Calculated properties

NbNi2 (P63/mmc), (10-10)-oriented surface, film 4.1 angstroms in thickness
functional: hybrid DFT (HSE06)
remark: doubtful: it includes the strain energy of another functional's geometry
surface energy σ: 2.22 J/m2

Mg2La3Pt2AuIn (Amm2), (010) surface, 6.6 Å film
functional: hybrid DFT (HSE06)
work function: 2.79 eV

AlAsSZn (R3m), (11-20)-oriented surface, film 5.9 angstroms in thickness
functional: DFT (PBEsol)
surface energy σ: 0.67 J/m2

Ba2BiTaO6 (R-3), La substituting for Ba, 1 in 8
functional: Hartree-Fock
total spin moment ms of the cell: 1 μ_B
largest single-site spin moment (m_max): 0.405 μ_B

L12 NbRu3 (Pm-3m), Rh substituting for Nb, 1 in 8
functional: MACE-MPA-0 (machine-learned potential)
substitutional energy: 1.11 eV

Au2Co2Mn2NNi2 (Fmmm)
functional: DFT (LDA)
net spin moment: 0.94 μ_B/atom

HgMgSeTe (Pm)
functional: DFT (LDA)
remark: doubtful: it includes the strain energy of another functional's geometry
mixing enthalpy with respect to Pmn21 MgHgTe2 and Pmn21 MgHgSe2: 13.12 meV/atom

PdV2 (P4/nmm), (1 0 0)-oriented surface, film 7.4 angstroms in thickness
functional: DFT (LDA)
remark: doubtful: it includes the strain energy of another functional's geometry
surface energy σ: 3.09 J/m2